Simulation summary

When the oxygen-zirconium pair (O_N–Zr_Al) in 2H-AlN (charge +1, spin 1/2, about Cs symmetry, nucleus: Al with 4 N at 1.86 to 1.90 Å, 3.19 Å from the atom with the most spin, mean of 2 alike) is calculated with DFT-HSE06, the quadrupole coupling eQVzz/h of ²⁷Al is -2.74 MHz, the field-gradient asymmetry η is 0.58, the net spin on the atom (in its Voronoi cell) is 0.006 electrons, the net s spin on the atom (in its PAW sphere) is 0.002 electrons and the net p spin on the atom (in its PAW sphere) is 0.002 electrons.